cubic Sc₄GeTe₃ (space group Pm3̄m, cubic); r²SCAN+rVV10; net spin moment: 0.00 μ_B/atom
tetragonal Ga₄SnSb₂Te (space group I4̄, tetragonal); r²SCAN+rVV10; net spin moment: 0.00 μ_B/atom
monoclinic Zr₂NiAs (space group P2₁/m, monoclinic); r²SCAN; net spin moment: 0.00 μ_B/atom
Hf2Ni2Rh4B (space group I4/mmm); r²SCAN; net spin moment: 0.05 μ_B/atom
rhombohedral Li₃Sc₅Se₈ (space group R3̄m, rhombohedral); r²SCAN; net spin moment: 0.00 μ_B/atom
monoclinic Ba₃In₂P₄ (space group C2/c, monoclinic); r²SCAN; net spin moment: 0.00 μ_B/atom
orthorhombic HfTiN (space group Pmn2₁, orthorhombic); r²SCAN; net spin moment: 0.00 μ_B/atom
monoclinic W₂O₃I₂F₂ (space group C2/m, monoclinic); r²SCAN+D4; net spin moment: 0.00 μ_B/atom
tetragonal Ca₂PbSnTe₄ (space group I4̄m2, tetragonal); r²SCAN+rVV10; net spin moment: 0.00 μ_B/atom
hexagonal ordered GaTe₀.₅Se₀.₅ (space group P6̄m2, hexagonal); r²SCAN+rVV10; net spin moment: 0.00 μ_B/atom
monoclinic HgGeSe (space group P2₁/m, monoclinic); r²SCAN+rVV10; net spin moment: 0.00 μ_B/atom
rhombohedral BiSb (space group R3m, rhombohedral); r²SCAN+D4; net spin moment: 0.00 μ_B/atom
tetragonal ZnGaSnSb₃ (space group I4̄2d, tetragonal); r²SCAN+rVV10; net spin moment: 0.00 μ_B/atom
hexagonal InAlSe₃ (space group P6₁, hexagonal); r²SCAN+rVV10; net spin moment: 0.00 μ_B/atom
tetragonal Cu₂BeSiS₄ (space group I4̄, tetragonal); r²SCAN+rVV10; net spin moment: 0.00 μ_B/atom
rhombohedral Sr₂O(CN₂) (space group R3̄m, rhombohedral); rev-vdW-DF2; net spin moment: 0.00 μ_B/atom